Calculated properties

An O atom (bonded to 2 Si at 1.62 Å with an angle of 132°; 3.2 Å from the defect's centre; 4.8 Å into the amorphous SiO2 from the other interface) at interstitial H (charge -1; 3.8 Å into the amorphous SiO2 from the interface) in a stack of atomistic model 2 of SiO2 on the (001) surface of silicon was studied in DFT-HSE06 (remark: one small model of the interface), where its intrinsic-atomic-orbital (IAO) charge of O (ground state) equals -0.92 e.